First-principles data

Ga4GeSe7 (Pc), neutral Ga-site vacancy (site 1 of 4), 48-atom cell / r2SCAN meta-GGA / mean outward NN displacement Δr around the defect -0.230 Å / maximum host-atom displacement Δr_max 0.963 Å
C2Hf4N3Nb (Cm), neutral Hf-site vacancy (site 4 of 4), 30-atom cell / r2SCAN meta-GGA / mean outward NN displacement Δr around the defect 0.105 Å / maximum host-atom displacement Δr_max 0.147 Å
Li2MgSi (F-43m), neutral Mg vacancy, 64-atom cell / r2SCAN meta-GGA / mean outward NN displacement Δr around the defect -0.518 Å / maximum host-atom displacement Δr_max 1.039 Å
C7GeSi6Sn2 (Cm), neutral Sn on the Si site (site 4 of 6), 32-atom cell / r2SCAN meta-GGA / mean outward NN displacement Δr around the defect 0.188 Å / maximum host-atom displacement Δr_max 0.204 Å
Ru-Co compound Ru5Co (R32), neutral Co-site vacancy, 24-atom cell / DFT (PBEsol) / mean outward NN displacement Δr around the defect -0.004 Å / maximum host-atom displacement Δr_max 0.017 Å
Pb6SSe4Te (P1), neutral S on the Pb site (next to 6 Se), 36-atom cell / r2SCAN meta-GGA / mean outward NN displacement Δr around the defect 0.057 Å / maximum host-atom displacement Δr_max 0.282 Å
niobium manganese silicide (Nb3Mn8Si) (P3m1), neutral Mn-site vacancy (next to 6 Mn), 36-atom cell / r2SCAN meta-GGA (remark: doubtful) / mean outward NN displacement Δr around the defect -0.206 Å / maximum host-atom displacement Δr_max 0.260 Å
Pd-Cu-Bi compound Pd14CuBi (Amm2), neutral Bi on the Pd site (site 7 of 7), 32-atom cell / r2SCAN meta-GGA / mean outward NN displacement Δr around the defect 0.045 Å / maximum host-atom displacement Δr_max 0.212 Å
Ca-La-Rh compound CaLaRh2 (P4/mmm), neutral Rh-site vacancy, 32-atom cell / r2SCAN meta-GGA / mean outward NN displacement Δr around the defect -0.002 Å / maximum host-atom displacement Δr_max 0.072 Å
Lu4Se3S (Pm-3m), neutral Lu vacancy (next to 2 S and 4 Se), 32-atom cell / r2SCAN meta-GGA / mean outward NN displacement Δr around the defect -0.023 Å / maximum host-atom displacement Δr_max 0.074 Å
Zr-In-Ga compound Zr2InGa2 (P4/mbm), neutral In on the Ga site, 30-atom cell / r2SCAN meta-GGA / mean outward NN displacement Δr around the defect 0.062 Å / maximum host-atom displacement Δr_max 0.104 Å
Pd7InSb2 (I4/mmm), neutral Pd vacancy (8-fold site), 30-atom cell / r2SCAN meta-GGA / mean outward NN displacement Δr around the defect -0.026 Å / maximum host-atom displacement Δr_max 0.051 Å
Ir-In compound IrIn3 (Cmcm), neutral Ir-site vacancy, 24-atom cell / r2SCAN meta-GGA / mean outward NN displacement Δr around the defect 0.045 Å / maximum host-atom displacement Δr_max 0.206 Å
thorium ruthenium phosphide (ThRu4P12) (Im-3), neutral Ru-site vacancy, 34-atom cell / r2SCAN meta-GGA / mean outward NN displacement Δr around the defect 0.022 Å / maximum host-atom displacement Δr_max 0.089 Å
Pt3S3SeTe2 (P3m1), neutral Te-site vacancy (site 2 of 2), 36-atom cell / r2SCAN+D3(BJ) / mean outward NN displacement Δr around the defect 0.022 Å / maximum host-atom displacement Δr_max 0.078 Å
silver vanadium fluoride (AgVF6) (C2/m), neutral vanadium-site vacancy, 32-atom cell / DFT (PBEsol) / mean outward NN displacement Δr around the defect 0.543 Å / maximum host-atom displacement Δr_max 0.637 Å
Ta-Mn compound Ta2Mn (I4/mmm), neutral Mn-site vacancy, 27-atom cell / r2SCAN meta-GGA / mean outward NN displacement Δr around the defect -0.045 Å / maximum host-atom displacement Δr_max 0.045 Å
Fe-Co-Pt-Ni compound Fe2Co2PtNi (P3m1), neutral Ni on the Co site (11-fold site), 36-atom cell / r2SCAN meta-GGA / mean outward NN displacement Δr around the defect -0.014 Å / maximum host-atom displacement Δr_max 0.156 Å
Fe-Pd compound FePd7 (Fm-3m), neutral Fe-site vacancy, 32-atom cell / r2SCAN meta-GGA / mean outward NN displacement Δr around the defect 0.021 Å / maximum host-atom displacement Δr_max 0.021 Å
Cd3ZnSTe3 (Amm2), neutral Te vacancy (next to 4 Cd), 32-atom cell / HSE06 hybrid DFT / mean outward NN displacement Δr around the defect -0.486 Å / maximum host-atom displacement Δr_max 0.868 Å
ordered Y2Ge0.5Sn0.5Se (I-4m2), neutral Se on the Ge site, 32-atom cell / r2SCAN meta-GGA / mean outward NN displacement Δr around the defect 0.077 Å / maximum host-atom displacement Δr_max 0.087 Å
In3GaN4 (Cm), neutral N vacancy (site 3 of 8), 32-atom cell / r2SCAN meta-GGA / mean outward NN displacement Δr around the defect -0.024 Å / maximum host-atom displacement Δr_max 0.324 Å
Y-Ru-Ir compound Y4RuIr (C2/c), neutral Y-site vacancy (12-fold site), 24-atom cell / r2SCAN meta-GGA / mean outward NN displacement Δr around the defect -0.019 Å / maximum host-atom displacement Δr_max 1.254 Å
ordered InP0.75Sb0.25 (Pmm2), neutral Sb-site vacancy, 32-atom cell / r2SCAN meta-GGA / mean outward NN displacement Δr around the defect -0.281 Å / maximum host-atom displacement Δr_max 0.646 Å